Tin incorporated on the indium sublattice in ordered CuIn0.5Al0.5Te2 [I-42m] was studied in r2SCAN+rVV10 with HSE06 band edges, where its (+/0) donor level above the valence band equals 0.65 eV, its (+/0) donor level below the conduction band equals 0.54 eV, its (0/-) acceptor level above the valence band equals 1.00 eV and its (0/-) acceptor level below the conduction band equals 0.19 eV. A complex of zirconium incorporated on the silicon sublattice and magnesium incorporated on the silicon sublattice in quartz (silicon dioxide) [P3221] was studied in PBE0 (remark: Mg_Si–Zr_Si(0) has rearranged away from the named sites; the host may rearrange around Mg_Si–Zr_Si(0)), where its (0/2-) transition level above the valence band equals 4.01 eV. Within r2SCAN meta-GGA, a complex of an oxygen vacancy and scandium incorporated on the zirconium sublattice in m-zirconium dioxide is found to have a (2+/+) double donor level above the valence band of -0.22 eV, a (+/0) donor level above the valence band of 3.21 eV and a (0/-) acceptor level above the valence band of 3.76 eV. Pm on Ta's site in Ta3N5 [Cmcm] (site 4c at 0 0.2 0.25) was studied in r2SCAN with HSE06 band edges (remark: 4f levels left out), where its (2+/+) double donor level above the valence band equals 0.82 eV and its (2+/+) double donor level below the conduction band equals 1.42 eV. Within r2SCAN meta-GGA, In on Zn's site next to Sn on Zn's site in wurtzite ZnO [P63mc] is found to have a (3+/2+) triple donor level above the valence band of 0.83 eV and a (2+/+) double donor level above the valence band of 1.05 eV. Within r2SCAN+rVV10 with HSE06 band edges, an interstitial hydrogen atom in ordered CdTe0.75Se0.25 [P-43m] is found to have a (+/-) transition level above the valence band of 1.27 eV and a (+/-) transition level below the conduction band of 0.17 eV. Magnesium incorporated on the yttrium sublattice in hexagonal yttria [P-3m1] was studied in r2SCAN with HSE06 band edges (remark: further charges may be stable), where its (0/-) acceptor level above the valence band equals 1.01 eV and its (0/-) acceptor level below the conduction band equals 4.73 eV. An interstitial hydrogen atom in Al2BeSiN4 [I-42m] was studied in r2SCAN with HSE06 band edges, where its (+/-) transition level above the valence band equals 3.70 eV and its (+/-) transition level below the conduction band equals 0.98 eV.